VMo3N4 in P-3m1, +2% biaxial strain in the (0001) plane, other dimensions held by PET-OMat-S (machine-learned potential) -> energy difference ΔE with respect to the unstrained lattice 18.48 meV/atom, average of the two in-plane principal stresses (tension taken as positive) 14.45 GPa
wurtzite CdSe in P6_3mc, hexagonal, +0.75% shear strain between [11-20] and [1-100] by LDA -> energy difference ΔE with respect to the unstrained lattice 0.076 meV/atom, shear stress 0.116 GPa
w-BN in P63mc, +1.5% biaxial strain in the (0001) plane by GGA-PBEsol -> energy difference ΔE with respect to the unstrained lattice 8.533 meV/atom, average of the two in-plane principal stresses (tension taken as positive) 15.15 GPa
chalcopyrite CdGeAs2, -0.75% biaxial strain in the (001) plane by r²SCAN -> energy difference ΔE with respect to the unstrained lattice 0.750 meV/atom, average of the two in-plane principal stresses (tension taken as positive) -0.618 GPa
Mg2SnSiN4 in I-4, +4.5% biaxial strain in the (001) plane, other dimensions held by PET-OMat-S+D3(BJ) (machine-learned potential) -> energy difference ΔE with respect to the unstrained lattice 44.44 meV/atom, average of the two in-plane principal stresses (tension taken as positive) 11.86 GPa
thortveitite-type Cd2As2O7, -2.4% uniaxial strain along [001] by MACE-MPA-0 (machine-learned potential) -> energy difference ΔE with respect to the unstrained lattice 1.882 meV/atom, stress along the uniaxial loading direction (positive for tension) -1.690 GPa
10H-ZnS in P63mc, +1.5% uniaxial strain along [11-20] by Stillinger-Weber (force field) -> energy difference ΔE with respect to the unstrained lattice 0.816 meV/atom, stress along the uniaxial loading direction (positive for tension) 0.898 GPa
PtSSe, nanosheet, -3% biaxial strain in its plane by MACE-MPA-0 (machine-learned potential) -> energy difference ΔE with respect to the unstrained lattice 19.68 meV/atom, mean in-plane stress (σ_xx + σ_yy)/2 (negative in compression) -2.925 N/m